Computed values

| formula | space group | system | method | remark | result |
|---|---|---|---|---|---|
| Ag1 Al1 Mg2 Te4 | I4̄2m | 1.5 GPa | DFT (r2SCAN) | - | frequency of the lowest Γ-point optical mode (negative values denote imaginary frequencies) 36.62 1/cm; ε∞ (isotropic average) 6.073; directionally averaged long-wavelength refractive index 2.464 |
| Sn4GeS4Se6 | P3m1 | - | r2SCAN+D3(BJ) | - | ΔHf -0.42 eV atom⁻¹ |
| Ag1 Al3 Cu2 Sc1 Zr2 | Amm2 | - | DFT (r2SCAN) | - | λe-ph 0.387; electron MFP at 300 K 4.129 nm |
| Al1 In2 N6 Sc3 | Amm2 | - | DD-r2SCANH+SOC | - | computed electronic band gap 2.05 eV |
| Hf1 Hg1 O3 | R3̄c | - | DFT-PBEsol | - | ΔHf -2.20 eV atom⁻¹ |
| Rh4Zn3Al | I4/mmm | - | DFT (LDA) | - | cell volume per atom 12.8 Å^3/atom |
| CdI2-type PdTe₂ | - | - | rVV10 | - | frequency of the lowest Γ-point optical mode (negative values denote imaginary frequencies) 63.67 1/cm |
| CaAl2Te4 | P4/nbm | -1% biaxial strain in the (001) plane | DFT (r2SCAN) | - | strain perpendicular to the (001) plane 0.367 % |
| Ni1 P1 Rh1 | F4̄3m | lattice parameters set to CuNiP values | DFT (r2SCAN) | - | mean nearest-neighbour (NN) spacing 2.302 Å; average Rh-site bond length (4 nearest neighbors) 2.302 Å |
| Cl1 Lu1 O4 Sb2 | P4/mmm | - | MACE-MPA-0 (machine-learned potential) | - | cell volume per atom 15.2 Å^3/atom |
| Li1 O1 | C2/m | - | DFT-PBEsol | - | low-frequency dielectric constant 7.1 |
| half-Heusler NbRuSb | - | - | DFT-PBEsol | - | low-frequency dielectric constant 37.1 |
| Li2InAlS2Se2 | C2 | - | PET-OMat-S (machine-learned potential) | - | ΔHf -1.06 eV atom⁻¹ |
| CsNO2 | C2 | - | DFT-PBEsol | - | average Cs-site bond length (8 nearest neighbors) 3.152 Å |
| ordered Sn₀.₄Ge₀.₂Si₀.₄ | R3̄m | - | hybrid DFT (HSE06) | - | cell volume per atom 26.2 Å^3/atom |
| C3 Ga4 | R3̄m | (0001) plane strained biaxially by -1.6% | DFT-PBEsol | - | frequency of the lowest Γ-point optical mode (negative values denote imaginary frequencies) 96.45 1/cm |
| Co1 Mg2 Sn1 | P6₃/mmc | [112̄0] axis strained uniaxially by +2% | DFT-PBEsol | - | DOS near EF (about ±0.2 eV) 0.595 states/eV per atom; E(ε) − E(0) 2.887 meV per atom; σ_uniaxial (tensile > 0) 2.371 GPa |
| Ag2 In1 S4 Sc1 | I4̄ | - | WC | doubtful: it includes the strain energy of another functional's geometry | ΔH_mix relative to AgInS₂ (I4̄2d) and AgScS₂ (I4̄2d) 7.460 meV per atom |
| Ba3 O7 Ti2 | Fmm2 | 2.5 GPa | DFT-PBEsol | - | cell volume per atom 13.7 Å^3/atom |
| F6 Si1 Sr1 | Fm3̄m | - | DFT (r2SCAN) | - | cell volume per atom 17.2 Å^3/atom |
| Al1 B2 N2 P1 | I4̄m2 | - | MS2 | - | electron effective mass 0.36 mₑ |
| Ag3 Al4 Ni1 | P4/mmm | - | DFT (r2SCAN) | - | cell volume per atom 15.1 Å^3/atom |
| Li4AgAu3O4 | C2/m | - | DFT (r2SCAN) | - | ΔHf -1.01 eV atom⁻¹ |
| As1 Cu3 S4 | I4̄2m | uniaxial [100] strain of +3%, laterally clamped | DFT (r2SCAN) | - | DOS near EF (about ±0.2 eV) 0.108 states/eV per atom; E(ε) − E(0) 5.512 meV per atom; σ_uniaxial (tensile > 0) 3.156 GPa |